Simulation summary

CaMg2Hg3O6 (C2/m) by MACE-MPA-0+D3(BJ) (machine-learned potential) -> VRH shear modulus G 26.89 GPa, VRH-averaged elastic modulus E 73.24 GPa, Γ-point frequency of the computational cell's topmost phonon branch 665.1 1/cm, enthalpy of mixing ΔH$_{mix}$ from the R-3m end members MgHgO$_{2}$ and CaHgO$_{2}$ 3.044 meV/atom, Poisson's ratio (Voigt–Reuss–Hill average) 0.362, v$_{L}$ (polycrystal) 4.092 km s⁻¹
MnN (manganese mononitride) (I4/mmm) by HSE06 hybrid DFT -> highest spin moment of any atom 3.733 Bohr magnetons; vs experiment: MnN (θ, tetragonally distorted rocksalt, I4/mmm): ordered moment 3.3 μB (for Mn, 298 K, neutron powder diffraction)
LaZnSi (P63/mmc), neutral Zn interstitial, 24-atom cell, from the pure elements by DFT-LDA (remark: doubtful: it includes the strain energy of another functional's geometry) -> formation energy 0.82 eV
ordered NiGe$_{0.5}$Si$_{0.5}$ (Pmc2$_{1}$), (010) face, 16.9 Å slab by r2SCAN meta-GGA -> surface energy σ 2.17 J m⁻²